DFT results

When TaIrSi in Pnma, #62 is calculated with r2SCAN, the enthalpy of formation is -0.88 eV per atom.